Computed values

HSE06 run on MgHgI2 (R-3m) finished: atomic volume = 46 A^3/atom
MACE-MPA-0 (machine-learned potential) run on In3Ga2As5 (C2) finished: atomic volume = 27 A^3/atom
PBEsol run on LaAu2GaSn (P4/nmm) finished: atomic volume = 22 A^3/atom
r2SCAN run on Sc4PTeS2 (Imma) finished: atomic volume = 20 A^3/atom
PET-MAD-S 1.6 (machine-learned potential) run on Pd7InSb2 (I4/mmm) finished: atomic volume = 18 A^3/atom
PET-OMat-S (machine-learned potential) run on Ir4Co5 (I4/mmm) finished: atomic volume = 13 A^3/atom
r2SCAN+SOC run on Zr3RuLi2 (P4/mmm) finished: atomic volume = 18 A^3/atom
r2SCAN+rVV10 run on Bi3Sb2Se (C2/m) finished: atomic volume = 30 A^3/atom